LiAl(CO<sub>3</sub>)<sub>2</sub> [R-3] was studied in r2SCAN, on the structure from HSE06, where its electronic permittivity in r2SCAN equals 2.70.

Within DD-r2SCANH, potassium-exchanged natrolite (K<sub>2</sub>Al<sub>2</sub>Si<sub>3</sub>O<sub>10</sub>·2H<sub>2</sub>O) is found to have a computed band gap of 9.68 eV.

Within GGA-PBE, KF2 [P4/mmm] is found to have a formation energy of -1.87 eV per atom.

Dy<sub>3</sub>Au<sub>4</sub>Si<sub>4</sub> [Immm] was studied in r²SCAN, where its volume equals 18.9 Å³ per atom.

Within r²SCAN, NaMgAlF<sub>6</sub> [Cm] is found to have a net magnetic moment of 0.00 μB per atom.

BiGaO<sub>3</sub> [Cm] (gap: HSE06, wavelength: 589, thickness: 500) was studied in r2SCAN+rVV10 with independent particles and HSE06's gap, where absorption reaches 1 per μm (remark: by direct transitions alone, 0.76 eV above the indirect gap), where its photon energy at which absorption reaches 1 per μm equals 4.02 eV.

Ti<sub>3</sub>Co<sub>3</sub>BeSi<sub>2</sub> [P-62m] was studied in GGA-PBE, where its formation energy equals -0.64 eV per atom.

Within r2SCAN+U+rVV10 fit to orders, Monte Carlo, RbCrCl<sub>3</sub> [P4/mbm] is found to have a Curie temperature by the fit to orders of 248 K.

CsVO<sub>2</sub> [I-42d] (start: HSE06) was studied in DFT (HSE06), where its band gap of the HSE06 run from which G0W0 starts equals 2.69 eV.

Within HSE, KBS2O8 [P1] is found to have a formation energy of -1.70 eV per atom.

orthorhombic cobalt monophosphide was studied in r²SCAN, where its net magnetic moment equals 0.14 μB per atom.

Within r²SCAN, Li<sub>3</sub>Sr<sub>2</sub>CaAs<sub>3</sub> [P-6m2] is found to have a density of 3.70 g/cm³, an energy above competing phases of 59 meV/atom and a cohesive energy of 3.27 eV/atom.